Computed values

[PBE0-D3(BJ)//ωB97X-D3(BJ)] neutral loss of NH2 on electron ionization of gaseous Se(NH2)2 (products: Se(NH2)⁺ + NH2 + 2 e⁻) (remark: not checked against measurements): thermochemical threshold at 0 K = 10.85 eV